DFT results

DFT (r2SCAN) run on W2CuAc2La4O13Cl5(100) slab (P-1) finished: adsorption energy of the undissociated H2 molecule with the r²SCAN meta-GGA = -0.34 eV
DFT (r2SCAN) run on WSr4O7(001) slab (P2_1) finished: adsorption energy of the undissociated H2 molecule with the r²SCAN meta-GGA = -0.12 eV
DFT (r2SCAN) run on Os2ZrSi2(001) slab (I4/mmm) finished: adsorption energy of the undissociated H2 molecule with the r²SCAN meta-GGA = -0.30 eV
DFT (r2SCAN) run on Ru4Zn2Si3 (I4/mmm), (110) surface finished: adsorption energy of the undissociated H2 molecule with the r²SCAN meta-GGA = -0.80 eV
DFT (r2SCAN) run on Rb2CaSnO4 (I-4), (100) surface finished: adsorption energy of the undissociated H2 molecule with the r²SCAN meta-GGA = -0.11 eV
DFT (r2SCAN) run on InY3S(103) slab (Pnma) finished: adsorption energy of the undissociated H2 molecule with the r²SCAN meta-GGA = -0.21 eV
DFT (r2SCAN) run on V7NbTi6S26(0001) slab (P-3) finished: adsorption energy of the undissociated H2 molecule with the r²SCAN meta-GGA = -0.34 eV
DFT (r2SCAN) run on rock-salt titanium nitride(100) slab (Fm-3m) finished: adsorption energy of the undissociated H2 molecule with the r²SCAN meta-GGA = -0.09 eV
DFT (r2SCAN) run on BiY4Se4(001) slab (I4/m) finished: adsorption energy of the undissociated H2 molecule with the r²SCAN meta-GGA = -0.19 eV
DFT (r2SCAN) run on RhSiTe(001) slab (Pbca) finished: adsorption energy of the undissociated H2 molecule with the r²SCAN meta-GGA = -0.22 eV
DFT (r2SCAN) run on Sc2CSb(10-14) slab (R-3m) finished: adsorption energy of the undissociated H2 molecule with the r²SCAN meta-GGA = -0.16 eV
DFT (r2SCAN) run on Rh4Sc3MgTe4(110) slab (P-43m) finished: adsorption energy of the undissociated H2 molecule with the r²SCAN meta-GGA = -0.18 eV